DFT results

HSE06 on r2SCAN geometries predicts that an O atom (bonded to 2 Ga and 1 Zn; 3.19 Å from the defect) at an O vacancy (charge 0; the missing O was bonded to 2 Ga and 1 Zn; nearest metals Ga at 1.6 Å, Zn at 1.8 Å, Ga at 2.3 Å, Ga at 2.5 Å and Zn at 3.4 Å) in Ga-Zn-O in the amorphous phase (Ga:Zn at. ratio 2:1) (remark: such values missed their lab check; a learned potential made the glass) has a nuclear quadrupole coupling constant C_Q of ¹⁷O of 4.64 MHz. r2SCAN ΔSCF on r2SCAN+rVV10 geometries predicts that an O atom (bonded to C, and to Hf of the surface) of intact adsorbed HCOOH on fluorinated (001)-oriented m-HfO2 slab with 7.6 bridge-bonded F atoms per nm² (coverage 0.95 per nm²) (remark: not checked against measurements; one of several forms of this termination; the surface is metastable, as it has a lower form) has a chemical shift ΔE_b of the oxygen 1s binding energy relative to oxygen bonded to carbon in HCOOH vapour of -0.20 eV, an O 1s BE shift, initial-state part (reference: O bonded to C in gas-phase HCOOH) of 1.49 eV and a final-state component ΔE_final of the O 1s shift from O bonded to C in HCOOH gas of -1.69 eV.